* MnTcN [P63mc]: r2SCAN shear modulus 124 GPa, Young's modulus 306 GPa
* Fe₃RbTe₃ [#11], (100) slab: r2SCAN work function 3.87 eV
* LuSc2N2 [P-3m1]: r2SCAN+D4 shear modulus 79 GPa, Young's modulus 197 GPa
* ordered Sn₁.₇₅Si₀.₂₅O [#81]: r2SCAN volume 26.6 Å³ per atom